DFT results

According to rev-vdW-DF2//r2SCAN+rVV10, hydroxyl-terminated anatase-phase TiO₂(001) carrying 4.7 singly coordinated OH groups per nm², after 4.7 OH groups per nm² were each replaced by one Br (1.28 nm^2 surface supercell) has a shift of the vacuum level from the unmodified surface (against the potential deep in the slab) of 0.61 eV. At the ωB97X-D3(BJ) level, gaseous TeCl(SMe) (name: chloro(methanethiolato)tellurium) shows a Hirshfeld charge on the Te atom of 0.19 e, a Hirshfeld charge on the Cl atom of -0.17 e and a Hirshfeld charge on the methanethiolato ligand of -0.02 e. At the HSE06 (relaxed in HSE06) level, N on O's site in amorphous In-Ga-Zn oxide (In:Ga:Zn = 1:3:2) (at an O site originally bonded to Ga at 1.82 Å, Ga at 1.83 Å, Zn at 1.99 Å, Fermi level at the conduction band minimum, against ½N2 and ½O2) (remark: a learned potential made the glass; not checked against measurements, and a related check on crystals missed; one site in one model) shows a formation energy (charge +1) of 6.01 eV, a formation energy (charge 0) of 4.73 eV and a formation energy (charge -1) of 3.47 eV. At the scalar-relativistic LDA level, an isolated pair of neutral B and C atoms (lowest electronic state found, head-on collision, by centre-of-mass energy) (remark: not checked against measurements) shows a distance of closest approach (at 1 eV) of 1.021 Å, a distance of closest approach (at 3 eV) of 0.979 Å, a distance of closest approach (at 10 eV) of 0.878 Å, a distance of closest approach (at 30 eV) of 0.724 Å, a distance of closest approach (at 100 eV) of 0.4868 Å and a distance of closest approach (at 300 eV) of 0.3136 Å. According to rev-vdW-DF2, breakdown of HCOOH* into HCO* and OH* on an Mo(110) surface carrying a preadsorbed O layer of 10.7 atoms per nm² (cell cross-section 1.12 nm^2) (remark: the layer has a lower arrangement that the search missed; the barrier may be far too high, as the path may not begin at the reactant's lowest pose; counts from the reactant's rearranged layer; the top may be too high, as its layer is in a higher form than the reactant's) has a C-O distance in the transition state (breaking bond) of 1.75 Å, a magnitude of the transition state's imaginary frequency (rigid slab) of 271 cm-1, a net Bader charge on the adsorbate in the transition state of -0.88 e and a zero-point correction to the forward barrier of -0.06 eV. According to RPBE//rev-vdW-DF2, Hf(N(CH3)2)2(NH3)Cp adsorbed on Hf/N-terminated HfN(100) (remark: the same calculation in rev-vdW-DF2 missed its lab check; the program warned about an electronic state) has a formation energy (against Hf(s), CH4(g), NH3(g) and H2(g)) of 9.83 eV. At the ωB97X-D3(BJ) level, gaseous Co(NO)⁻ (doublet, anion of: nitrosylcobalt) shows a zero-point energy of 0.136 eV. At the PBE0-D3(BJ)//ωB97X-D3(BJ) level, the gas-phase dissociative ionization e⁻ + CuCp(thf) → CuCp + THF⁺ + 2 e⁻ (thf: tetrahydrofuran) (remark: not checked against measurements) shows a thermochemical threshold energy at 0 K of 10.14 eV. According to r2SCAN meta-GGA, a Ga atom (bonded to 4 O at 1.84 to 1.89 Å) in In-Ga-Zn oxide (amorphous, 2:1:1 metal atomic ratio) (defect-free, melt-quenched sample 6) (remark: such values missed their lab check; a learned potential made the glass) has a quadrupole coupling C_Q of ⁷¹Ga of -11.9 MHz and a field-gradient asymmetry η of 0.69. According to HSE06 on r2SCAN geometries, a Zn atom (bonded to 4 O; 2.44 Å from the defect) at interstitial H (charge +1; as a hydroxyl; nearest metals Zn at 2.4 Å, Zn at 2.5 Å, Zn at 2.7 Å, In at 3.1 Å and Ga at 3.4 Å) in underdense amorphous InGaZnO₄ of density 5.53 g/cm³ (remark: such values missed their lab check; a learned potential made the glass; includes a lasting rearrangement of the glass) has a quadrupole coupling C_Q of ⁶⁷Zn of -44.3 MHz. At the transition-state theory on rev-vdW-DF2//r2SCAN+rVV10 level, the reaction Ru(chd)(CO)3 → C9H7O3Ru* + H* (by C-H scission; Ru(chd)(CO)3 = tricarbonyl(1,3-cyclohexadiene)ruthenium) on clean C54-TiSi₂(001) (1.57 nm² periodic slab, gas held at 10 Pa) (remark: this method missed its lab check on sticking probabilities; includes a rearrangement of the surface; the adsorbed molecule has a nearly broken bond; the slab has a lower form; with estimated vibrations) shows a Arrhenius activation energy of the reaction from the adsorbed state (250 °C) of 0.75 eV and a log10 of the rate constant of the reaction from the adsorbed state in s⁻¹ (250 °C) of 5.7. At the HSE06 (relaxed in HSE06) level, N_O in amorphous In-Ga-Zn-O (In:Ga:Zn = 3:2:1) (original local environment of the O site: 1 Ga at 1.87 Å, 2 Zn at 2.04 and 2.09 Å, 1 In at 2.10 Å) (remark: a learned potential made the glass; not checked against measurements, and a related check on crystals missed; one site in one model; includes a lasting rearrangement of the glass) shows a transition level below conduction band (+1/0) of 1.09 eV, a transition level above valence band (+1/-1) of 1.46 eV and a transition level above valence band (+1/0) of 1.51 eV. At the r2SCAN meta-GGA level, a freestanding 1.13 nm thick membrane with (112) surface orientation, made of NbAs (space group I4₁md, tetragonal) (10-atomic-layer slab, asymmetrically terminated, topmost layer Nb, 300 K, J ∥ [111̄]) (remark: not checked against measurements; magnetic here, unlike the bulk, perhaps spuriously; functionals differ widely on its moments; very sensitive to the Fermi level) shows a ballistic conductance per width (Fermi level shifted by -0.2 eV) of 2.00 G₀/nm, a ballistic conductance per width (Fermi level shifted by -0.1 eV) of 1.18 G₀/nm, a ballistic conductance per width (Fermi level shifted by +0.1 eV) of 2.02 G₀/nm and a ballistic conductance per width (Fermi level shifted by +0.2 eV) of 2.91 G₀/nm. At the ωB97X-D3(BJ) level, the gas-phase silylation TS for MoO₂Cl₂ + Si₂Cl₆ → MoO₂(SiCl₃)Cl + SiCl₄ (reaction path with 2S+1 = 1) shows a magnitude of the imaginary frequency of 115 cm-1, a Mo-Si distance (additional bond between the two reactants) of 3.08 Å, a Mo-Si Mayer bond order (additional bond between the two reactants) of 0.22, a Mo-Cl distance (additional bond between the two reactants) of 2.77 Å, a Mo-Cl Mayer bond order (additional bond between the two reactants) of 0.33 and a total Hirshfeld charge on the first reactant's atoms of -0.03 e. According to r2SCAN meta-GGA, a Zn atom (neighbours O at 1.89, 1.91 and 2.01 Å; nearest metal Zn at 2.76 Å; 2.25 Å from the defect) at an O vacancy (charge +1; the missing O was bonded to 1 Ga and 3 Zn; nearest metals Ga at 1.6 Å, Zn at 2.3 Å, Zn at 2.4 Å, Zn at 2.5 Å and Ga at 3.5 Å) in Ga-Zn-O in the amorphous phase (Ga:Zn at. ratio 1:2) (remark: a learned potential made the glass; this form is never the stable one in HSE06) has a net s spin on the atom (in its PAW sphere) of 0.021 electrons, a net p spin on the atom (in its PAW sphere) of 0.035 electrons and a net d spin on the atom (in its PAW sphere) of 0.016 electrons. At the r2SCAN+rVV10 level, a rearranged form of bare monoclinic HfO2(001), after replacing 8.5 O per nm² by S (1.05 nm² cell) (remark: a rebuilt layer, which a real surface needn't reach) shows a highest occupied level of the slab's upper half (relative to vacuum) of -7.13 eV and a lowest unoccupied level of the slab's upper half (relative to vacuum) of -4.70 eV.